crystal & space group & system & theory & result \\
\hline
tetragonal AlGa$_2$InSb$_4$ & I$\bar{4}$ & substitutional boron on the aluminum site (B$_\text{Al}$), 1 of 4 replaced & HSE06 & calculated maximum bandgap in the neighbourhood of the Fermi energy 0.746 eV; calculated gap between the highest occupied and lowest unoccupied levels 0.746 eV \\
triclinic Al$_2$As$_2$B$_2$PSb & P1 & - & PET-MAD-S 1.6 (machine-learned potential) & mean atomic volume 18.7 Å³/atom \\
In2GaBAs4 & Pmm2 & - & HSE12 & calculated maximum bandgap in the neighbourhood of the Fermi energy 0.775 eV; calculated gap between the highest occupied and lowest unoccupied levels 0.775 eV \\
LaNiGe3 & I4mm & - & PBEsol+DMFT & largest persistent d-electron local moment in the paramagnet 0.023 Bohr magnetons; maximum equal-time d-shell moment 0.978 Bohr magnetons; quasiparticle mass renormalization 1.052 \\
PrRh2Si2 & I4/mmm & - & HSE12s & net magnetic moment μ 0.43 μB/atom \\
monoclinic InS$_4$Sb & P2/m & sheet, 1L & r²SCAN+rVV10 & CBM depth below vacuum 5.89 eV \\
orthorhombic BCMo$_2$ & Cmcm & - & BEEF-vdW & density of states within about 0.2 eV of the Fermi energy 0.389 states/eV per atom \\
monoclinic I$_3$Y$_2$ & C2/m & substitutional titanium on the yttrium site (Ti$_\text{Y}$) (9-fold site), 1 of 12 replaced & r²SCAN+D3(BJ)-ATM & net spin magnetisation per cell 1 Bohr magnetons; maximum site-projected spin moment 1.726 Bohr magnetons \\
Ba3SrZn8Al2Sn6 & Fmm2 & - & PBEsol & formation energy -0.39 eV atom⁻¹ \\
Tl2SeBr6 & I4/m & (101) surface, 5.9 Å film & PBEsol & surface formation energy 0.05 J/m^2 \\
monoclinic Hf$_3$O$_2$Zr & C2/m & - & MACE-MPA-0 (machine-learned potential) & bulk modulus B$_0$ 199 GPa \\
U4B3C5 & Pmm2 & Sc substituting for U (site 1 of 4), 25% Sc & optB88-vdW & density of states within about 0.4 eV of the Fermi energy 0.932 states/eV per atom \\